First-principles data

At the LDA level, Cu2ZnSiTe2Se2 in P1 (remark: doubtful: it includes the strain energy of another functional's geometry) shows an energy of mixing from Cu2ZnSiTe4 and Cu2ZnSiSe4 in the P1 structure of 9.655 meV/atom.